DFT results

Compound; System; Method; Remark; Result
non-crystalline InGaZnO4 formed by cooling at 270 kelvin per picosecond; "O atom (bonded to 1 In, 1 Ga and 2 Zn; 3.26 Å from the defect) at an O vacancy (charge +2; the missing O was bonded to 1 In, 1 Ga and 1 Zn; nearest metals Zn at 1.7 Å, In at 2.1 Å, Ga at 2.9 Å, Zn at 3.2 Å and Zn at 3.5 Å)"; DFT (r2SCAN); "not checked against measurements; a learned potential made the glass; includes a lasting rearrangement of the glass; without the cell's charged background, about 0.2 eV higher per unit of positive charge; with the core hole its sign may differ"; "O 1s binding energy shift in the initial-state approximation, relative to the O mean in the pristine film 0.41 eV; O 1s BE shift (initial state only, same atom, defective minus pristine) 0.10 eV"
non-crystalline In–Ga–Zn oxide with [In]:[Ga]:[Zn] = 1:3:2; "O atom (bonded to 2 Ga and 1 Zn; to 1 In, 2 Ga and 1 Zn without the defect; 3.10 Å from the defect) at interstitial H (charge -1; as a hydroxyl; nearest metals Ga at 2.4 Å, Zn at 2.5 Å, In at 3.1 Å, Ga at 3.4 Å and Zn at 3.7 Å)"; DFT (r2SCAN); "not checked against measurements; a learned potential made the glass; it may ionize in a larger cell; metals trap two of the electrons, and in HSE06 such forms are almost never as stable as charge +1; without the cell's charged background, about 0.2 eV higher per unit of positive charge; with the core hole its sign may differ"; "O 1s binding energy shift in the initial-state approximation, relative to the O mean in the pristine film -0.42 eV; O 1s BE shift (initial state only, same atom, defective minus pristine) -0.38 eV"
non-crystalline In–Ga–Zn oxide with [In]:[Ga]:[Zn] = 4:2:3; "O atom (bonded to 3 In and 1 Zn; 2.55 Å from the defect) at an O vacancy holding two H (charge 0; as two H on metals; the missing O was bonded to 2 In and 2 Ga; nearest metals Ga at 1.7 Å, Ga at 2.2 Å, In at 2.4 Å, In at 2.4 Å and Zn at 3.6 Å)"; DFT (r2SCAN); "not checked against measurements; a learned potential made the glass; with the core hole its sign may differ"; "O 1s binding energy shift in the initial-state approximation, relative to the O mean in the pristine film 0.08 eV; O 1s BE shift (initial state only, same atom, defective minus pristine) 0.16 eV"
Mo(110)/a-Al2O3/Mo(110) stack with 6.2 extra O atoms per nm²; model's only O atom bonded to two Al in the amorphous Al2O3 in a stack; PBEsol on r2SCAN geometries; "atoms' shifts narrowly missed their lab check; one small model of the interface; the stack has a lower, rebuilt form; the shift's zero is unsure by a few tenths of an eV"; initial-state O 1s binding-energy shift (relative to the mean line 3 to 5.5 Å from the metal in the amorphous Al2O3) -1.06 eV